Na2 Pt3 S4 in Fmmm | HSE06 | theoretical Eg^dir 1.66 eV
Cu3 S3 Sc1 in P3̄1m | HSE06 | theoretical Eg^dir 2.28 eV | calculated density 4.77 g/cm3 | energy above the lowest-energy combination of other phases 13 meV/atom [experimental value: Cu3 S3 Sc1 (trigonal, P-3): band gap 1.86 eV (thermal gap from conductivity)]